Simulation summary

YRh2B2C (I4/mmm), (112) surface
functional: DFT-r2SCAN
surface energy per unit area: 1.71 J m-2

La2 Sb1 (110) (I4/mmm, no. 139)
functional: DFT-PBE
surface energy per unit area: 0.77 J m-2